Calculated properties

Within PBE0@PBE, the (100) facet of BrPbS2Sb (C2/m) (film thickness 6.8 Å) is found to have an E_vac − E_CBM of 4.2 eV.
Within GGA-PBEsol, the (100) surface of Si2CGe (Pmn21) (8.5 Å film) is found to have an E_vac − E_CBM of 4.5 eV.
Within GGA-PBE, the (001) facet of GeN2OSi (P21) (film thickness 14.4 Å) is found to have an E_vac − E_CBM of 3.7 eV.
A 2D form of BiSbTe3 (R3m) (2 layers thick) was studied in PBEsol+D3(BJ) (remark: doubtful), where its E_vac − E_CBM equals 4.5 eV.
Within DFT-LDA, the (11-20) facet of N-phase NaNbO3 (film thickness 10.8 Å) is found to have an E_vac − E_CBM of 4.3 eV.
The (110) facet of BaBiClSr (P4/mmm) (film thickness 6.6 Å) was studied in PBE+D3(BJ), where its E_vac − E_CBM equals 2.5 eV.
Within optB86b-vdW, a sheet of HfPtS4 (P2/m) (3 layers) (remark: doubtful: the cells may differ in a second way, such as a distortion that only some of them made, so their differences needn't come from the stated change) is found to have an E_vac − E_CBM of 5.3 eV.
A 2D form of PbSSeSn was studied in GGA-PBE (remark: doubtful), where its E_vac − E_CBM equals 2.9 eV.
Within GGA-PBEsol, the (11-20) facet of C2HfSi (R3m) (film thickness 6.6 Å) is found to have an E_vac − E_CBM of 3.0 eV.
The (11-20) facet of C2K2Pt (P-3m1) (film thickness 5.1 Å) was studied in r²SCAN, where its E_vac − E_CBM equals 0.4 eV.
A (110)-oriented film of AlP (ca. 10 Å thick) was studied in HSE06@PBE, where its E_vac − E_CBM equals 4.5 eV.
A 2D form of 1T-Se2Sn (P-3m1) (2 layers thick) was studied in vdW-DF-cx, where its E_vac − E_CBM equals 5.4 eV. In experiments on Se2Sn (P-3m1), the electron affinity is 5.18 eV (n-type).
Within GGA-PBEsol, the (010) facet of ordered CuCl0.5Br0.5 (Pmc21) (film thickness 13.2 Å) is found to have an E_vac − E_CBM of 4.2 eV.
A 2D form of 3R-S2W (R3m) (2 layers thick) was studied in HSE06@PBE (remark: doubtful), where its E_vac − E_CBM equals 3.5 eV.
The (11-20) surface of In2AsP (P3m1) (8.4 Å film) was studied in GGA-PBEsol, where its E_vac − E_CBM equals 4.0 eV.
The (110) facet of rock-salt SSr (film thickness 8.5 Å) was studied in SCAN, where its E_vac − E_CBM equals 1.6 eV.
Within LAK, the (100) facet of AsIn3PSb (Imm2) (film thickness 10.9 Å) is found to have an E_vac − E_CBM of 3.9 eV.
Within PBEsol+D3, the (100) surface of Al2NP (P-4m2) (16.0 Å film) is found to have an E_vac − E_CBM of 4.2 eV.
Within r2SCAN+rVV10, a 2D form of ordered Sn0.5Ge0.5SSe (Pm) (3 layers thick) (remark: doubtful) is found to have an E_vac − E_CBM of 5.5 eV.
A 2D form of ClGaTe (Pnnm) (2 layers thick) was studied in PBE+D3(BJ), where its E_vac − E_CBM equals 4.3 eV.
A 2D form of Te2W was studied in r²SCAN, where its E_vac − E_CBM equals 3.5 eV.
Within DFT-LDA, a sheet of Sb4Se3Te3 (C2/m) (2 layers) is found to have an E_vac − E_CBM of 4.9 eV.
Within r²SCAN, the (001) facet of PdSbTe (P213) (film thickness 6.6 Å) is found to have an E_vac − E_CBM of 4.7 eV.
A 2D form of ordered W0.5Mo0.5O3 (Pm) (1 ML) was studied in optB88-vdW (remark: doubtful), where its E_vac − E_CBM equals 7.7 eV.